Computed values

Task: estimate the DFT-r2SCAN result for AlN4Sc3 (space group Pmmm, No. 47) (remark: doubtful: it includes the strain energy of another functional's geometry).
Answer: E − E(I4/mmm ordering) -18.20 meV/atom

Task: estimate the MEAM (force field) result for Ni2Pt (space group Cmcm, No. 63).
Answer: E − E(I4/mmm ordering) -70.25 meV/atom

Q: What does EAM (force field) give for Al2Mg (space group Cmcm, No. 63)?
A: The E − E(I4/mmm ordering) is 0.143 meV/atom.

Q: What does DFT-PBEsol give for Co2NiSi6 (space group Cmcm, No. 63) (remark: doubtful: it includes the strain energy of another functional's geometry)?
A: The E − E(I4/mmm ordering) is -3.232 meV/atom.